Calculated properties

RbIrSn<sub>2</sub> in Cmcm, no. 63; DFT-r2SCAN; ρ(300 K) 55.9 μΩ cm
RbSiF<sub>5</sub> in R32, no. 155; r2SCAN, of the electrons alone, at long wavelengths; refractive index n 1.354; n<sub>max</sub> − n<sub>min</sub> 0.006